the elementary step CH3OH* ⟶ CH2OH* + H* on an Ir(211) surface precovered with hexafluoroacetylacetonate at 1.6 nm⁻² (1.82 nm² cell, hfac: hexafluoroacetylacetonate) was studied in harmonic transition-state theory on optB88-vdW//rev-vdW-DF2 (remark: the same calculation in rev-vdW-DF2 missed its lab check on clean surfaces' barriers; any barrier to entering the layer is left out), where its common logarithm of the reaction probability per surface collision from the gas phase at 300 °C, layer blocking not included equals 0.0.
Within DD-RSH-CAM, a bismuth substitutional on selenium (Bi_{Se}) in orthorhombic AsGeSe in Pnna (remark: a further charge may be stable; this method missed its lab check) is found to have a minimum stable charge state of -1 e.
Within r2SCAN, the beryllium-aluminum pair (Be_{Ga}–Al_{Ga}) in β-gallium oxide (charge 0, at a 6-fold site of Ga and a 4-fold site of Ga, C1 symmetry, atom: the defect's Al, with 6 O as neighbours) is found to have a single-atom spring constant k_max along the stiffest direction with all other atoms clamped of 18.7 eV/Å², a middle eigenvalue of the on-site force-constant matrix with all other atoms held fixed of 18.5 eV/Å² and a smallest eigenvalue of the on-site force-constant matrix with all other atoms held fixed of 14.1 eV/Å².
Within HSE06//r2SCAN+rVV10, initially bare MgO (100) (0.7 nm⁻² O → S) (cell area 1.41 nm²) is found to have a valence band edge of the top half of the slab, referenced to the vacuum level of -6.02 eV and a CBM of the slab's upper half vs. vacuum of -1.14 eV.
A platinum substitutional on gallium (Pt_{Ga}) in zinc-blende gallium arsenide in F-43m (charge -2, spin 1/2, about Cs symmetry, nucleus: Ga with 4 As at 2.43 to 2.47 Å, 3.84 Å from the atom with the most spin, mean of 2 alike) was studied in PBEsol on HSE06 geometries, where its net spin within the atom's Voronoi cell equals 0.027 electrons.
Within HSE06 on r2SCAN geometries, an In atom (bonded to 5 O; 3.42 Å from the defect) at interstitial H (charge -1; as a hydroxyl; nearest metals Zn at 2.5 Å, Zn at 2.6 Å, Zn at 2.6 Å, In at 2.7 Å and In at 2.8 Å) in amorphous In-Zn-O with In:Zn = 2:1 (remark: such values missed their lab check, which had only other elements; a learned potential made the glass; it may ionize in a larger cell; metals trap two of the electrons, and in HSE06 such forms are almost never as stable as charge +1) is found to have a C_Q (e²qQ/h) of ¹¹⁵In of -226 MHz.
Within optB88-vdW//rev-vdW-DF2, the reaction Ni(EtCp)2* → Ni(cyclo[C(CHCH3)CHCHCHCH])(EtCp)* + H* on Al/Ni-terminated NiAl(110) precovered with 1.8 CH3CH(CH2)CH3 per nm² (1.64 nm² cell) (remark: the same calculation in rev-vdW-DF2 missed its lab check on clean surfaces' barriers) is found to have a reaction barrier measured from the adsorbed reactant of 0.81 eV.
Within ωB97M-V//ωB97X-D3(BJ), the post-abstraction complex for WOF4 + SiCl3 → WOF3 + SiCl3F (gas phase) (multiplicity = 2) (remark: not checked against measurements; strong spin-orbit coupling is left out) is found to have a H(298 K) − ΣH(free reactants, 298 K) of -153.4 kJ/mol.
A platinum substitutional on niobium (Pt_{Nb}) in B-niobium pentoxide was studied in DD-RSH-CAM (remark: a further charge may be stable), where its max. stable charge state q equals 2 e.
Within LAK with a full core hole on r2SCAN geometries, an O atom (neighbours Ga at 1.81 Å (which has 4 O), Zn at 1.95 Å (4 O), In at 2.19 Å (6 O)) in In-Ga-Zn oxide (amorphous, 1:2:1 metal atomic ratio) (defect-free, melt-quenched sample 7, broadened by 1 eV, energy scale aligned to the experimental peak of ZnO) (remark: not checked against measurements; a learned potential made the glass) is found to have an O K-edge absorption cross section at the 1st of 4 peaks of 0.90 Mb, an O K-edge XAS peak cross-section (peak 2 of 4) of 1.19 Mb, a σ_peak (O K-edge XAS, peak 3 of 4) of 0.33 Mb and a maximum cross-section of the 4th of 4 peaks in the O K-edge absorption spectrum of 0.37 Mb.
The reaction OH* + H2S → SH* + H2O (surface group's replacement) on hydroxylated anatase TiO2(001) surface with a terminal OH density of 4.7 nm⁻² (surface supercell of 1.28 nm²) was studied in ωB97M-V//r2SCAN+rVV10 (remark: not checked against measurements), where its adsorption energy of the reactant before it reacts (negative values mean binding) equals -0.39 eV, its reaction energy from separated reactants to separated products equals 0.68 eV, its energy of reaction from isolated reactants to isolated products, at the best site identified equals 0.52 eV, its energy of the adsorbed products relative to the separated reactants, before desorption equals 0.07 eV and its energy needed to release the adsorbed product into the gas phase equals 0.61 eV.
An antimony substitutional on tellurium (Sb_{Te}) in zinc-blende ZnTe (net charge -1 e) was studied in r2SCAN, where its Sb self-force constant (same in all directions) equals 10.5 eV/Å².
Within DD-r2SCAN, the vacancy-fluorine pair (V_{O}–F_{O}) in alpha-quartz silica in P3221 (spin magnetic moments of 1 and 0 μB in charge states +2 and +1, respectively, metastable in charge state +2) (remark: one charge is never the lowest (negative U); the pair isn't bound at some charges; such barriers missed their lab check, and real ones can be far lower) is found to have a height of the crossing point above the initial-state minimum in the configuration coordinate diagram, hole capture at q = +1 of 0.03 eV and a hole capture barrier from Marcus theory (initial charge state +1) of 0.09 eV.
Within r2SCAN, an O atom (bonded to 3 Ga; 1.63 Å from the defect) at an O vacancy with two H 2.7 and 4.2 Å away (charge +2; as one H on metal and a hydroxyl; the missing O was bonded to 3 Ga; the metals nearest to the vacant site are Ga at 2.0 Å, Ga at 2.1 Å, Ga at 2.4 Å, Ga at 2.8 Å and Ga at 3.4 Å) in amorphous Ga-Zn-O with Ga:Zn = 5:1 (remark: such values missed their lab check; a learned potential made the glass) is found to have a ¹⁷O quadrupole coupling constant (C_Q) of 6.20 MHz and a quadrupolar asymmetry parameter ηQ of 0.54.
Within HSE06, the manganese-fluorine pair (Mn_{Ga}–F_{N}) in wurtzite gallium nitride (net magnetization 4 μB (q = +2), 5 μB (q = +1)) (remark: such energies were too low in their lab check) is found to have a vertical PL energy, conduction band electron captured by the defect at q = +2 of 1.70 eV, a Franck-Condon photoionization energy for electron release from charge +1 of 3.19 eV and a vertical photoionization energy for hole emission from charge state +2 of 1.51 eV.
Within PBEsol on r2SCAN geometries, migration of the chromium interstitial in hexagonal titanium silicon carbide (Ti3SiC2) in P63/mmc (remark: not checked against measurements) is found to have an activation energy for migration within the (001) plane of 1.08 eV, an upper bound on the migration barrier for three-dimensional diffusion of 5.68 eV and a solution energy at the highest saddle point, relative to bulk Cr of 3.10 eV.
gaseous Sn(NH2)2 was studied in ωB97X-D3(BJ), where its permanent dipole moment equals 0.54 D.
the aqueous species Y(C2H7O7P2)(H2O)6²⁺ (square antiprismatic, singlet, ligand bound by 2 phosphoryl O, protonated at alcohol O and phosphoryl O ×3; ligand, in any protonation state: 1-hydroxyethane-1,1-diphosphonate) was studied in B3LYP-D4/C-PCM with no outer waters, where its largest harmonic wavenumber equals 3836 cm⁻¹.
An O atom (in C6H15O3Ti; bonded to H and Ti; accepting an H bond from O) of the adsorbed product of the step O-Ti(OiPr)3* + H2O → O-Ti(OH)(OiPr)2* + iPrOH (earlier: Ti(OiPr)4 binds at O-H and loses OiPr as iPrOH) on InGaZnO4 (amorphous, 6.9 surface OH per nm²) (adsorption density 0.86 nm⁻²) was studied in HSE06 ΔSCF on r2SCAN+rVV10 geometries (remark: not checked against measurements; one small patch, and a learned potential made the glass; the surface is metastable, as it has a lower form; the product may have lower forms), where its O 1s XPS peak shift in binding energy, referenced to O with 2 bonded H neighbours in H2O vapour equals -3.96 eV.
Within PBEsol on HSE06 geometries, the vacancy-phosphorus pair (V_{Si}–P_{Si}) in 3C-silicon carbide (3C, q = -1, S = 1, approx. Cs point group) is found to have a total spin population on the C atoms of 1.86 electrons, a total spin population on the P atoms of 0.00 electrons and a total spin population on the Si atoms of 0.14 electrons.
cubic aluminum arsenide (AlAs) in F-43m (shear plane (110), shear direction [1-10], remaining stresses zero) was studied in PBEsol (remark: not checked against measurements; another distortion may set in much earlier), where its γ_eng at τ_peak equals 35 %.
Within rev-vdW-DF2 with HSE06 band edges, a potassium substitutional on cadmium (K_{Cd}) in wurtzite cadmium selenide in P63mc (Δμi = 0 for all elements, relative to the elemental phases) (remark: not converged with the cell's size; not checked against measurements) is found to have a formation energy for EF in the middle of the band gap of 0.60 eV and a q minimizing the formation energy E_f(q) at EF = Eg/2 above the VBM of -1 e.
Within RPBE//rev-vdW-DF2, SiH3CH3(a) → SiH2CH3(a) + H(a) on Si-terminated NbSi2(10-12) predosed to a coverage of 16.9 Nb atoms/nm² (A = 1.53 nm²) (remark: the surface itself rearranges; the layer rearranges into a lower form than its reference; an adsorbed state may be short-lived; the layer is metastable; no saddle, as the path falls straight to the products) is found to have a proposed-path E_max relative to infinitely separated product adsorbates of 0.86 eV.
Within ωB97X-D3(BJ), the reactant complex of the gas-phase protolysis Ru(NH2)F4 + NH3 → Ru(NH2)2F3 + HF (doublet) is found to have a molar entropy at 298 K and 1 bar referenced to the isolated reactants of -144.1 J/(mol K), a Hirshfeld charge of the first reactant fragment of -0.26 e and an integrated spin density on the atoms of reactant 1 of 1.00.
Within LAK on r2SCAN geometries, a Ga atom (bonded to 4 O; 3.04 Å from the defect) at an O vacancy (charge +2; the missing O was bonded to 2 In and 1 Ga; nearest metals In at 2.1 Å, In at 2.7 Å, Ga at 3.0 Å, Ga at 3.0 Å and Ga at 3.2 Å) in amorphous In-Ga-O with In:Ga = 1:1 (remark: such values missed their lab check; a learned potential made the glass; includes a lasting rearrangement of the glass) is found to have a ⁷¹Ga NMR quadrupolar coupling parameter C_Q of -14.9 MHz.
2H-MoSe2 (space group P63/mmc) doped with 2.0×10²¹ cm⁻³ fluorine occupying 6.25% of the selenium sites (bulk layered crystal, periodic array of neutral dopants, at the undoped r2SCAN+rVV10 lattice, site symmetry m) was studied in r2SCAN+rVV10 (remark: not checked against measurements; another form is close in energy, and other methods may prefer it), where its average first-shell distance around fluorine equals 2.345 Å, its distance from F to its closest neighboring atom equals 2.166 Å, its largest first-shell F–neighbor separation equals 2.702 Å, its off-site displacement of the fluorine atom equals 0.44 Å, its spin magnetic moment per dopant atom equals 1 μ_B and its average distance from the original host atom to its nearest neighbors before substitution equals 2.530 Å.
Within TASK on r2SCAN+rVV10 geometries, a wurtzite-structured Al0.86B0.14N(0001) thin film with nitrogen-terminated MoN(0001) top and bottom electrodes shorted together (8 cation layers, cation-ordered alloy with the minority species in zigzag chains, NiAs-structured MoN strained into lattice match with the film, sharp-interface monodomain model) (remark: not checked against measurements; the electrode is strained by up to 6.4%; an electrode reconstructed; sensitive to spin) is found to have an electric field across the film thickness (negative when opposing the polarisation) of -9.3 MV/cm.
Vanadium (V, which isn't a vacancy) on Hf's site in HfSiO4 in I41/amd (net spin 2 μB at charge -1 and 3 μB at charge -2) was studied in DD-r2SCAN (remark: such values missed their lab check), where its vertical PL energy, conduction band electron captured by the defect at q = -1 equals 1.53 eV, its Franck-Condon photoionization energy for electron release from charge -2 equals 4.13 eV, its vertical PL energy, valence band hole captured by the defect at q = -2 equals 4.46 eV and its vertical photoionization energy for hole emission from charge state -1 equals 7.06 eV.
Within HSE06, V_N near the Si3N4/Al0.25Ga0.75N interface on the polar faces of Al0.25Ga0.75N (d = 1.4 Å from interface 1 on the Al0.25Ga0.75N side, metal-polar Al0.25Ga0.75N (0001) contacting Si3N4, 4×Ga coordination) (remark: one site in one model; this method missed its lab check) is found to have a (+1/0) charge transition level above the a-Si3N4 VBM of 2.51 eV, a trap depth below the conduction band of amorphous Si3N4, +1/0 transition of 1.93 eV, a 0/-1 trap level above the Al0.25Ga0.75N valence band edge of 3.48 eV, a CTL (0/-1) depth below the Al0.25Ga0.75N CBM of 0.24 eV, a (0/-1) charge transition level above the a-Si3N4 VBM of 2.73 eV and a trap depth below the conduction band of amorphous Si3N4, 0/-1 transition of 1.72 eV.
InAlP2 (P-4m2) with Se replacing 6.25% of the P atoms, i.e. 1.4×10²¹ Se atoms per cm³ (atomically ordered alloy, neutral dopants on a regular lattice, r2SCAN cell of the dopant-free crystal, SOC off) was studied in LAK on r2SCAN geometries (remark: not checked against measurements; the sampled k-points may miss some valleys), where its EF relative to the CB edge equals 0.353 eV.
Within r2SCAN+rVV10//rev-vdW-DF2, the reaction SiH4* → SiH3* + H* on Si-terminated IrSi(011) (axes b < a < c) precovered with 2.5 CH2CHCH2 per nm² (1.57 nm² cell) (remark: the same calculation in rev-vdW-DF2 missed its lab check on clean surfaces' barriers; any barrier to entering the layer is left out; the top lies below the separated reactants or products) is found to have a transition-state level on the energy profile, with the gas-phase reactant as zero of -0.25 eV.
The nitrogen-carbon pair (N_{Ge}–C_{Ge}) in diamond-cubic germanium in Fd-3m (at the measured lattice, charge 0, spin 1/2, about C3v symmetry, nucleus: C with 3 Ge at 1.99 Å, part of the defect and with the most spin) was studied in r2SCAN on HSE06 geometries (remark: in a test radical the isotropic part was over 25% off the all-electron value), where its A_iso(¹³C) equals 152 MHz and its ¹³C anisotropic hyperfine parameter b (A∥ = a + 2b) equals 55.5 MHz.